Calculated properties

Calculations on a defect pair of an interstitial H atom and Al replacing Si in zircon (ZrSiO4) (charge +1, spin 1/2, about C1 symmetry, nucleus: O with 1 Al at 1.81 Å and 2 Zr at 2.23 to 2.34 Å, with the most spin) with r2SCAN on HSE06 geometries (remark: in a test radical the isotropic part was over 25% off the all-electron value) yield an isotropic part of the ¹⁷O hyperfine tensor of -83.1 MHz and an axial component of the ¹⁷O hyperfine tensor, (A∥ − A_iso)/2 of -104 MHz. Calculations on the etch step CCl4(g) → CCl3 (near the surface, with no covalent bond to it) + Cl (on 1 Ga) (CCl4 breaking its C-Cl bond) on pristine GaP(110) surface (1.25 nm² supercell) with HSE06-D3(BJ)//r2SCAN+rVV10 (remark: not checked against measurements) yield an intrinsic barrier from the adsorbed state of 0.74 eV, an energy of the transition state relative to the isolated reactants of 0.17 eV, a reverse reaction barrier of 0.43 eV and an effective barrier, defined as the largest rise from any state to a later state of 0.74 eV. With r2SCAN+rVV10//rev-vdW-DF2, we obtain for SiH3 on Co/Si-terminated CoSi(100) with 3.2 Me-amd nm⁻² preadsorbed (1.56 nm² cell, Me-amd: N,N'-dimethylacetamidinate) (remark: the same calculation in rev-vdW-DF2 missed its lab check on clean surfaces; the layer has a lower arrangement that the search missed; the slab's lower magnetic state isn't used; the clean surface's cell may differ in width) a weakening of adsorption relative to the clean surface (positive if weaker) of 0.51 eV. Calculations on an O atom (bonded to 2 In and 1 Ga; 3.30 Å from the defect) at an O vacancy with one H 2.1 Å away (charge -1; as H on metal; the missing O was bonded to 3 Ga; the metals nearest to the vacant site are Ga at 1.7 Å, In at 1.7 Å, Ga at 2.7 Å, Ga at 3.3 Å and Ga at 3.4 Å) in amorphous In-Ga oxide (In:Ga = 1:1) with HSE06 on r2SCAN geometries (remark: such values missed their lab check; a learned potential made the glass; metals trap two of the electrons, and in HSE06 such forms are almost never as stable as charge +1; includes a lasting rearrangement of the glass) yield a ¹⁷O QCC (C_Q) of 4.75 MHz. Calculations on an isolated CH4 molecule on unsupported graphene perforated by a one-ring, six-atom pore (dissociated and chemically bound to the sheet) with rev-vdW-DF2 on r2SCAN+rVV10 geometries (remark: one such state, which may not be the lowest) yield a size of the largest atomic magnetic moment antiparallel to the main moment, integrated over its PAW sphere of 0.52 μB and a largest magnitude among the atomic moments, PAW sphere of 0.52 μB. Calculations on an In atom (bonded to 5 O; 3.39 Å from the defect) at an O vacancy with one H 2.2 Å away (charge -1; as H on metal; the missing O was bonded to 1 Ga and 2 Zn; the metals nearest to the vacant site are In at 1.6 Å, In at 1.8 Å, Ga at 2.5 Å, Zn at 2.6 Å and Zn at 3.2 Å) in amorphous indium gallium zinc oxide with an atomic ratio of In:Ga:Zn = 2:1:3 with HSE06 on r2SCAN geometries (remark: such values missed their lab check, which had only other elements; a learned potential made the glass; the structure isn't a minimum in HSE06; metals trap two of the electrons, and in HSE06 such forms are almost never as stable as charge +1; includes a lasting rearrangement of the glass) yield a C_Q (e²qQ/h) of ¹¹⁵In of 216 MHz. Calculations on the etch step HBr(g) → Br (on 1 In) + H (on 1 As) (HBr splitting its H-Br bond, starting over In and As) on clean In0.5Ga0.5As(110) (cell area 1.46 nm²) with HSE06-D3(BJ)//r2SCAN+rVV10 (remark: its k-points omit Γ, so the gap may be too wide; the alloy is an ordered stand-in) yield a computed thin-slab energy gap before the reaction step, taking surface states into account of 1.97 eV, a highest occupied level of the slab relative to the vacuum level before reaction of -5.53 eV, a LUMO level of the slab before the etch step (E_vac = 0) of -3.56 eV and a computed HOMO–LUMO gap of the thin slab with the reaction products adsorbed, including surface states of 2.00 eV. Calculations on the band of the O-H stretch of weakly hydrogen-bonded OH bonded to Si (the higher in wavenumber of 2 such; 2 modes per cell) at the reacting site before the step O-SiMe3* + BCl3 → O-BCl2* + SiMe3Cl (earlier: SiMe3(NMe2) binds at O-H and loses NMe2 as HNMe2) on α-cristobalite SiO2(101) with 4.9 single silanols per nm² (1.6 nm² cell) with rev-vdW-DF2 yield an average length of the stretching bonds of 0.977 Å. Calculations on a defect pair of Si replacing Ge and F replacing O in rutile GeO2 in P42/mnm (charge +1, C2v symmetry, local vibrational mode: the highest of 2, mostly of atoms other than the defect's Si and F) with PBEsol at r2SCAN's lattice (remark: its lab check passed, but had no case like this; may lie within the host's longitudinal optical band) yield a wave number within the harmonic approximation of 871 cm^-1. Calculations on the recoil ejection of O from the surface of bare anatase TiO2(101) (PKA: outermost O with 2 O–Ti bonds to the surface, E_PKA = 9.947 eV, direction: outward normal, cell: 1.16 nm², temperature: 0 K, one trajectory) with r2SCAN molecular dynamics yield a magnetisation integrated within the O's atomic spheres at t = 5.09 fs of 0.00 μB, a magnetisation integrated within the O's atomic spheres at t = 11.2 fs of 0.59 μB, a magnetisation integrated within the O's atomic spheres at t = 18.98 fs of 0.89 μB, a magnetisation integrated within the O's atomic spheres at t = 26.69 fs of 1.08 μB, a magnetisation integrated within the O's atomic spheres at t = 37.64 fs of 1.20 μB and a magnetisation integrated within the O's atomic spheres at t = 52.86 fs of 1.30 μB. With r²SCAN, we obtain for an O atom (bonded to 3 In and 1 Ga at 1.85 to 2.59 Å) in amorphous indium gallium zinc oxide with an atomic ratio of In:Ga:Zn = 3:1:1 (quenched sample no. 8, free of defects) (remark: such values missed their lab check; a learned potential made the glass) a ¹⁷O QCC (C_Q) of 3.22 MHz and a η (EFG) of 0.25. Calculations on a defect pair of Zr replacing Hf and Lu replacing Hf in baddeleyite-type HfO2 (charge +1, spin 1, about C1 symmetry, nucleus: Lu with 7 O at 2.13 to 2.43 Å, part of the defect, 2.25 Å from the atom with the most spin) with PBEsol on HSE06 geometries yield a Voronoi spin population of the atom of 0.032 electrons. Calculations on ScPtGa in Pnma with PBEsol + Boltzmann transport (remark: the same calculation in r2SCAN missed its lab check) yield an EMFP at 295 K, ∥ a (ρλ product / phonon-limited resistivity) of 4.01 nm, a λb at 295 K, electron mean free path from (ρλ)_b/ρph,b of 4.88 nm, a phonon-limited electron mean free path at 295 K along the c axis, calculated as ρλ divided by the phonon-limited resistivity of 5.34 nm, a current-weighted average electronic mean free path in the a direction at 295 K of 4.65 nm, a current-weighted average electronic mean free path in the b direction at 295 K of 5.34 nm and a current-weighted electron mean free path along the c axis at 295 K of 6.09 nm. Calculations on polar orthorhombic (Pca21) Hf0.5Zr0.5O2 with Al on 12.5% of the cation sites and compensating vacancies on 3.12% of the O sites (clamped to the polar phase's (001) plane at 0% biaxial strain, in its own lowest orientation, one quasi-random Hf14Zr14Al4O62 cell) with HSE06 on r2SCAN+rVV10 geometries (remark: not checked against measurements; a more distorted form of the stress-free polar phase is lower; the best-oriented polar phase is strongly distorted) yield an energy above the polar Pca2_1 film of 0.0 meV per formula unit. With ωB97M-V/SMD//B3LYP-D4, we obtain for the Si-N bond-breaking reaction in wet etching of silicon nitride by aqueous H3PO4 plus H3O⁺ (cluster model Si(NH2)3-NH2) (3 extra explicit H2O, [preassociated etchant] = 1 M, associative mechanism) (remark: this method missed its lab check) a fifth-intermediate (adduct) electronic energy referenced to the reactants at infinite separation of -297.4 kJ/mol. With rev-vdW-DF2, we obtain for the dissociation of adsorbed SiH2I2 into adsorbed SiH2I and I on the Cl-covered, Si-terminated NiSi2(111) surface (8.7 Cl nm⁻²) (supercell area of 1.15 nm²) (remark: this method missed its lab check on clean surfaces' barriers; the barrier may be too high, as the path starts above the reactants' lowest state; the surface itself rearranges; the layer rearranges into a higher form than its reference, and a lower one may exist) an ETS − E(gas-phase reactant) of 2.06 eV. Calculations on an O atom (bonded to 3 Ga; 2.95 Å from the defect) at an O vacancy holding one H (charge +1; as H on metal; the missing O was bonded to 2 In and 2 Ga; nearest metals Ga at 1.9 Å, In at 2.1 Å, In at 2.3 Å, Ga at 2.5 Å and Ga at 3.7 Å) in a-In-Ga-O (cation ratio In:Ga = 1:2) with r²SCAN (remark: such values missed their lab check; a learned potential made the glass; the structure isn't a minimum in HSE06) yield a ¹⁷O QCC (C_Q) of 4.36 MHz and a η (EFG) of 0.49. Calculations on the reaction Rh(C2H4)2(acac)* → Rh(C2H4)2* + acac* on Rh(111) precovered with 10.2 O per nm² (1.57 nm² cell, acac: acetylacetonate) with rev-vdW-DF2 (remark: this method missed its lab check on clean surfaces' barriers; it binds differently on the clean surface) yield an ETS(covered) − ETS(clean), both relative to the gas phase of 2.24 eV. Calculations on the reaction Al* + 3 F* + 2 THF(g) → Al vacancy + AlF3(THF)2(g) at a top Al atom (originally bonded to 3 F and 3 O) on fluorine-passivated α-Al2O3(0001) with 10.2 fluorine atoms per nm² (reconstructed surface, 1.37 nm² cell) with RPBE//r2SCAN+rVV10 (remark: not checked against measurements; the surface has many rebuilt forms, and lower ones may exist) yield a net reaction energy per atom removed of 1.37 eV. With r²SCAN, we obtain for a Zn atom (neighbours O at 1.93, 1.94 and 1.96 Å; H at 1.68 Å; nearest metal Zn at 2.70 Å; 1.68 Å from the defect) at interstitial H (charge -1; as H on metal; nearest metals Zn at 1.7 Å, In at 1.9 Å, Zn at 2.2 Å, In at 2.5 Å and Zn at 2.9 Å) in a-In-Zn-O (cation ratio In:Zn = 1:3) (remark: not checked against measurements; a learned potential made the glass; usually not the lowest form at this charge; without the cell's charged background, about 0.2 eV higher per unit of positive charge; with the core hole its sign may differ) an initial-state zinc 1s core-electron binding energy minus its mean value in the film without defects of 0.34 eV and a Zn 1s binding energy shift in the initial-state approximation, relative to the same atom without the defect of -0.47 eV. Calculations on atomic Al adsorbed on Al-terminated Al3Ta(110) precovered with 9.3 C per nm² (supercell area of 1.4 nm²) with rev-vdW-DF2 (remark: the surface itself rearranges; the layer has a lower arrangement that the search missed; the search may have missed a lower arrangement of the layer; may include a further rebuilding of the surface) yield an adsorption-induced work function change of 0.22 eV and an upper end of the adsorbate's harmonic vibrational spectrum of 380 cm^-1. With r²SCAN, we obtain for a defect pair of Ca replacing Ga and B replacing Ga in wurtzite GaN (charge 0, Cs symmetry, local vibrational mode: the 6th highest of 9, mostly of atoms other than the defect's B, in a phonon gap) a KE(N)/KE(mode) for N at 1.54 Å from defect B (higher ratio of 2 such atoms) of 0.50, a fractional contribution to the kinetic energy of the mode from one nitrogen atom located 1.44 Å from the defect boron of 0.19, a proportion of the vibrational mode's kinetic energy carried by an N neighbour 1.54 Å away from the B of the defect (lesser share of 2 such neighbours) of 0.13 and a kinetic energy fraction of the mode localized on a Ca atom near the defect of 0.03. Calculations on Er-substituted polar orthorhombic HfO2 with Er on 6.25% of cation sites and 1.56% of the O sites vacant to compensate it ((001) film, -2% biaxial strain, Hf30Er2O63 SQS cell, homogeneous polarization switching via the tetragonal phase) with r2SCAN+rVV10 yield an average relative displacement of anions and cations on polarization reversal of 0.561 Å and a path-averaged effective charge of an anion of -2.02 e. With r2SCAN+rVV10, we obtain for the reaction CoCl2(CO)2* + 2 H* (on O) → Co vacancy holding 2 H + CoCl2(CO)2(g) at a top Co atom (originally bonded to 5 O) on pristine CoO(100) surface (1.42 nm² supercell) (remark: not checked against measurements; a state is an ion pair, not a neutral adsorbed molecule; a state may be metastable; a structure isn't fully relaxed; another spin state is close in energy; its electronic state is in doubt) an etch product desorption energy of 3.11 eV.